Compound, Space group, Functional, Result
VCaSbO6, P-31c, r2SCAN, electric field gradient Vzz at O 5.09 ×10²¹ V/m²; asymmetry parameter of the electric field gradient at O 0.58; magnitude of the O quadrupole coupling constant 3.15 MHz; frequency of the uppermost O NQR line 0.892 MHz
Sc4Pd3Ga16, P4/mmm, r2SCAN, electric field gradient Vzz at Sc 1.54 ×10²¹ V/m²; asymmetry parameter of the electric field gradient at Sc 0.31; magnitude of the Sc quadrupole coupling constant 8.17 MHz; frequency of the uppermost Sc NQR line 1.73 MHz
C2H10As2N2O4, C2/c, r²SCAN+rVV10, electric field gradient Vzz at C 3.07 ×10²¹ V/m²; asymmetry parameter of the electric field gradient at C 0.34; electric field gradient Vzz at As -30.0 ×10²¹ V/m²; asymmetry parameter of the electric field gradient at As 0.39; magnitude of the As quadrupole coupling constant 225 MHz; frequency of the uppermost As NQR line 116 MHz
Sn4CuIr3Ba2, P-4m2, r2SCAN, electric field gradient Vzz at Ba 4.11 ×10²¹ V/m²; asymmetry parameter of the electric field gradient at Ba 0.53; magnitude of the Ba quadrupole coupling constant 23.5 MHz; frequency of the uppermost Ba NQR line 12.3 MHz; electric field gradient Vzz at Cu 2.80 ×10²¹ V/m²; asymmetry parameter of the electric field gradient at Cu 0.00
CrGaAsO6, P4_2nm, r²SCAN+U, electric field gradient Vzz at Ga 1.80 ×10²¹ V/m²; asymmetry parameter of the electric field gradient at Ga 0.38; magnitude of the Ga quadrupole coupling constant 7.44 MHz; frequency of the uppermost Ga NQR line 3.81 MHz; electric field gradient Vzz at Cr -9.75 ×10²¹ V/m²; asymmetry parameter of the electric field gradient at Cr 0.18
MgRaSi, P4/nmm, r2SCAN, electric field gradient Vzz at Ra 9.52 ×10²¹ V/m²; asymmetry parameter of the electric field gradient at Ra 0.00; electric field gradient Vzz at Mg 0.04 ×10²¹ V/m²; asymmetry parameter of the electric field gradient at Mg 0.00; magnitude of the Mg quadrupole coupling constant 0.194 MHz; frequency of the uppermost Mg NQR line 0.058 MHz
Co2CaBP, I4mm, r2SCAN, electric field gradient Vzz at Ca -1.78 ×10²¹ V/m²; asymmetry parameter of the electric field gradient at Ca 0.00; magnitude of the Ca quadrupole coupling constant 1.75 MHz; frequency of the uppermost Ca NQR line 0.376 MHz; electric field gradient Vzz at Co 2.00 ×10²¹ V/m²; asymmetry parameter of the electric field gradient at Co 0.08
BiTl2SbS4, Imma, r²SCAN+rVV10, electric field gradient Vzz at Bi 1.45 ×10²¹ V/m²; asymmetry parameter of the electric field gradient at Bi 0.15; magnitude of the Bi quadrupole coupling constant 14.8 MHz; frequency of the uppermost Bi NQR line 2.46 MHz; electric field gradient Vzz at Sb 1.55 ×10²¹ V/m²; asymmetry parameter of the electric field gradient at Sb 0.06
Ag3ZnIn2, C2/c, r2SCAN, electric field gradient Vzz at Zn -3.36 ×10²¹ V/m²; asymmetry parameter of the electric field gradient at Zn 0.95; magnitude of the Zn quadrupole coupling constant 9.91 MHz; frequency of the uppermost Zn NQR line 2.64 MHz; electric field gradient Vzz at In 6.84 ×10²¹ V/m²; asymmetry parameter of the electric field gradient at In 0.55
Ga4Pt3MgLa2, P-4m2, r2SCAN, electric field gradient Vzz at La 9.12 ×10²¹ V/m²; asymmetry parameter of the electric field gradient at La 0.01; magnitude of the La quadrupole coupling constant 45.4 MHz; frequency of the uppermost La NQR line 9.74 MHz; electric field gradient Vzz at Mg -0.14 ×10²¹ V/m²; asymmetry parameter of the electric field gradient at Mg 0.00
AlAu6Cu, Cmmm, r2SCAN, electric field gradient Vzz at Cu -1.68 ×10²¹ V/m²; asymmetry parameter of the electric field gradient at Cu 0.94; magnitude of the Cu quadrupole coupling constant 8.93 MHz; frequency of the uppermost Cu NQR line 5.08 MHz; electric field gradient Vzz at Al 1.70 ×10²¹ V/m²; asymmetry parameter of the electric field gradient at Al 0.07
GaCu6Y2, P-3m1, r2SCAN, electric field gradient Vzz at Y -1.36 ×10²¹ V/m²; asymmetry parameter of the electric field gradient at Y 0.00; electric field gradient Vzz at Cu 1.98 ×10²¹ V/m²; asymmetry parameter of the electric field gradient at Cu 0.38; magnitude of the Cu quadrupole coupling constant 10.5 MHz; frequency of the uppermost Cu NQR line 5.40 MHz
Cu4NaS4, P-3m1, r2SCAN, electric field gradient Vzz at Na -0.32 ×10²¹ V/m²; asymmetry parameter of the electric field gradient at Na 0.00; magnitude of the Na quadrupole coupling constant 0.807 MHz; frequency of the uppermost Na NQR line 0.403 MHz
V4Y3LaO16, C222, r2SCAN, electric field gradient Vzz at La -3.39 ×10²¹ V/m²; asymmetry parameter of the electric field gradient at La 0.13; magnitude of the La quadrupole coupling constant 16.9 MHz; frequency of the uppermost La NQR line 3.61 MHz
UCs2SeBr5, I4mm, r²SCAN+U, electric field gradient Vzz at Cs -2.22 ×10²¹ V/m²; asymmetry parameter of the electric field gradient at Cs 0.10; magnitude of the Cs quadrupole coupling constant 0.184 MHz; frequency of the uppermost Cs NQR line 0.039 MHz; electric field gradient Vzz at Se 0.95 ×10²¹ V/m²; asymmetry parameter of the electric field gradient at Se 0.00
Ir4EuB4, P4_2/n, r2SCAN, electric field gradient Vzz at Eu 11.9 ×10²¹ V/m²; asymmetry parameter of the electric field gradient at Eu 0.01; magnitude of the Eu quadrupole coupling constant 259 MHz; frequency of the uppermost Eu NQR line 77.8 MHz; electric field gradient Vzz at B 1.39 ×10²¹ V/m²; asymmetry parameter of the electric field gradient at B 0.68
C10H18CdN4O8, C2/m, r²SCAN+rVV10, electric field gradient Vzz at Cd 6.48 ×10²¹ V/m²; asymmetry parameter of the electric field gradient at Cd 0.96
Bi5MgLa3, P6_3/mcm, r²SCAN+rVV10, electric field gradient Vzz at Mg -0.02 ×10²¹ V/m²
MnRb6S4, P6_3mc, r²SCAN+rVV10, electric field gradient Vzz at Mn 0.25 ×10²¹ V/m²; asymmetry parameter of the electric field gradient at Mn 0.02; magnitude of the Mn quadrupole coupling constant 1.96 MHz; frequency of the uppermost Mn NQR line 0.589 MHz
Ga3FeV12, Pmmm, r2SCAN, electric field gradient Vzz at Fe 0.23 ×10²¹ V/m²; asymmetry parameter of the electric field gradient at Fe 0.24
Pd4Sr2Ge3As, P-4m2, r2SCAN, electric field gradient Vzz at Sr -0.95 ×10²¹ V/m²; asymmetry parameter of the electric field gradient at Sr 0.31; magnitude of the Sr quadrupole coupling constant 6.99 MHz; frequency of the uppermost Sr NQR line 1.16 MHz; electric field gradient Vzz at As -11.3 ×10²¹ V/m²; asymmetry parameter of the electric field gradient at As 0.00
Mo8Nb2Hf, C2/m, r2SCAN, electric field gradient Vzz at Nb -1.43 ×10²¹ V/m²; asymmetry parameter of the electric field gradient at Nb 0.59; magnitude of the Nb quadrupole coupling constant 11.0 MHz; frequency of the uppermost Nb NQR line 1.79 MHz
Mo6FeNa9O24, R-3, r²SCAN+U, electric field gradient Vzz at Fe 1.35 ×10²¹ V/m²; asymmetry parameter of the electric field gradient at Fe 0.00
HgMgSeS, R3m, r²SCAN+rVV10, electric field gradient Vzz at S 5.07 ×10²¹ V/m²; asymmetry parameter of the electric field gradient at S 0.00; magnitude of the S quadrupole coupling constant 8.50 MHz; frequency of the uppermost S NQR line 4.25 MHz